{"formula": "trigonal K3HCl2", "sg": "P-3m1, trigonal", "case": "-1.5% [11-20] uniaxial strain", "xc": "DFT (r2SCAN)", "a [Å]": 4.316, "c-axis length [Å]": 10.68, "mass density [g/cm^3]": 1.842, "mean nearest-neighbor separation [Å]": 3.017, "distance from chlorine to the closest atom in its first coordination shell [Å]": 3.110, "d_max from Cl to its first coordination shell [Å]": 3.118}
{"formula": "hexagonal Zr3NiAuCuAl3", "sg": "P-6, hexagonal", "xc": "SCAN", "D(E) averaged from about 0.2 eV below to about 0.2 eV above EF [states/eV per atom]": 0.403}
{"formula": "monoclinic Mg2ZnCd3Se4Te2", "sg": "Cm, monoclinic", "xc": "DFT (PBEsol)", "effective mass of electrons [m₀]": 0.09}
{"formula": "rhombohedral Sr3Bi2O8", "sg": "R-3m, rhombohedral", "case": "with the lattice vectors of Sr3V2O8", "xc": "vdW-DF2", "theoretical band-gap energy [eV]": 0.90}
{"formula": "tetragonal Sr3Sc2O6", "sg": "I4/mmm, tetragonal", "xc": "SevenNet-l3i5 (machine-learned potential)", "V/N [Å³/atom]": 15.4}
{"formula": "orthorhombic InGa2BAs4", "sg": "Pmm2, orthorhombic", "xc": "hybrid DFT (HSE06)", "theoretical band-gap energy [eV]": 0.81}
{"formula": "monoclinic TiV3Mo2Ru2N4", "sg": "C2, monoclinic", "xc": "DFT (PBEsol)", "remark": "doubtful: it relaxed to a cell whose proportions differ from the given one's by over 8%", "D(E) averaged from about 0.4 eV below to about 0.4 eV above EF [states/eV per atom]": 0.686, "Voigt–Reuss–Hill shear modulus [GPa]": 101.0, "Young's modulus (Voigt–Reuss–Hill average) [GPa]": 266.2, "frequency of the highest optical mode at Γ in the computed cell [1/cm]": 712.4, "mixing enthalpy with respect to Imm2 Ti2MoRuN2 and Imm2 V2MoRuN2 [meV per atom]": 5.360, "Hill-averaged Poisson ratio": 0.318}
{"formula": "hexagonal Ca2SrBr6", "sg": "P-62m, hexagonal", "xc": "AM05", "V/N [Å³/atom]": 28.1}
{"formula": "Mg2Cd3SeS4", "sg": "Cm", "xc": "DFT (PBEsol)", "mean bond length at the Se site for 4-fold coordination [Å]": 2.573, "mean bond length at the S site for 4-fold coordination [Å]": 2.501}
{"formula": "tetragonal NiBiIn4", "sg": "P4/mmm, tetragonal", "xc": "DFT (r2SCAN)", "D(E) averaged from about 0.4 eV below to about 0.4 eV above EF [states/eV per atom]": 0.463}
{"formula": "hexagonal Ca6SeS5", "sg": "P-62m, hexagonal", "xc": "DFT (PBEsol)", "lowest q = 0 optical phonon frequency ν_opt (minus sign if imaginary) [1/cm]": 123.4, "average high-frequency dielectric constant": 5.238, "orientationally averaged refractive index in the long-wavelength limit": 2.289, "refractive index difference ne − no": 0.018}
{"formula": "tetragonal Au2InSnBiSb", "sg": "P-4m2, tetragonal", "xc": "DFT (LDA)", "remark": "doubtful: it includes the strain energy of another functional's geometry", "mixing enthalpy with respect to P-4m2 Au2InSn2Sb and P-4m2 Au2InBi2Sb [meV per atom]": -2.798}
{"formula": "Sc2Al3Ge", "sg": "R-3m", "xc": "DFT (LDA)", "theoretical band-gap energy [eV]": 0.00}
{"formula": "rhombohedral CsNO3", "sg": "R32, rhombohedral", "xc": "vdW-DF-cx", "ΔEf [eV/atom]": -1.28, "measured": "CsNO3 (P31): formation enthalpy = -506 kJ/mol (298 K)"}
{"formula": "Tl2SnPbS3", "sg": "Cm", "xc": "DFT (LDA)", "V/N [Å³/atom]": 25.3}
{"formula": "monoclinic NaO", "sg": "C2/m, monoclinic", "xc": "DFT (r2SCAN)", "mass density [g/cm^3]": 2.396, "mean nearest-neighbor separation [Å]": 1.915, "a [Å]": 6.476, "b-axis lattice constant [Å]": 4.178, "c-axis length [Å]": 4.376, "cell angle beta (conventional cell) [°]": 114.1, "measured": "NaO (hexagonal, P-62m): density = 2.6 g/cm³"}
{"formula": "Hf2SnC MAX phase", "sg": "P6_3/mmc, hexagonal", "xc": "DFT (r2SCAN)", "remark": "without LO-TO splitting", "ω_max(Γ) [1/cm]": 582}
{"formula": "Hg5SSe4", "sg": "R3m", "xc": "HISS", "theoretical band-gap energy [eV]": 0.21}
{"formula": "orthorhombic TiGaSi", "sg": "Cmcm, orthorhombic", "case": "+1.2% (001) biaxial strain", "xc": "DFT (r2SCAN)", "d_max from Ga to its first coordination shell [Å]": 3.182, "relative change in the (001) interplanar spacing [%]": -0.788}
{"formula": "rhombohedral Li3LuBr6", "sg": "R3, rhombohedral", "xc": "SevenNet-l3i5 (machine-learned potential)", "bulk elastic modulus [GPa]": 19}
{"formula": "CsCl-type RhIn", "case": "+1.6% (110) biaxial strain", "xc": "PET-OMat-S (machine-learned potential)", "lowest q = 0 optical phonon frequency ν_opt (minus sign if imaginary) [1/cm]": 140.4}
{"formula": "CsNaCd2P2", "sg": "P-3m1", "xc": "WC", "theoretical band-gap energy [eV]": 0.31}
{"formula": "tetragonal BaPdGa", "sg": "P4/nmm, tetragonal", "xc": "HISS", "theoretical band-gap energy [eV]": 0.00}
{"formula": "spinel ZnGa2O4", "sg": "Fd-3m, cubic", "case": "at a pressure of 6 GPa", "xc": "hybrid DFT (HSE06)", "theoretical min. direct gap [eV]": 4.784}
{"formula": "TiSiCSn", "sg": "R3m", "xc": "DFT (r2SCAN)", "V/N [Å³/atom]": 18.1}
{"formula": "Cs2RbBr3F6", "sg": "C2/m", "xc": "DFT (r2SCAN)", "V/N [Å³/atom]": 29.7}
{"formula": "orthorhombic Y2NiSi", "sg": "Amm2, orthorhombic", "xc": "vdW-DF3-opt2", "D(E) averaged from about 0.2 eV below to about 0.2 eV above EF [states/eV per atom]": 0.797, "average Fermi velocity [10⁵ m/s]": 2.366}
{"formula": "monoclinic ordered CsCuTe0.75Se0.25", "sg": "Cm, monoclinic", "xc": "DFT (r2SCAN)", "theoretical band-gap energy [eV]": 1.77}
{"formula": "orthorhombic Si2CGe", "sg": "Pmm2, orthorhombic", "case": "ε = -2.25% along [010], all other strain components zero", "xc": "hybrid DFT (HSE06)", "E(ε) − E(0) [meV per atom]": 6.368, "uniaxial stress (tension positive) [GPa]": -5.985}
{"formula": "triclinic MgIn2Se2S2", "sg": "P1, triclinic", "xc": "DFT (r2SCAN)", "static k value": 8.4}
{"formula": "rhombohedral BaIrNiCu", "sg": "R3m, rhombohedral", "xc": "DFT (r2SCAN)", "ΔEf [eV/atom]": -0.12}
{"formula": "rhombohedral La5C", "sg": "R-3m, rhombohedral", "xc": "rev-vdW-DF2", "V/N [Å³/atom]": 32.8}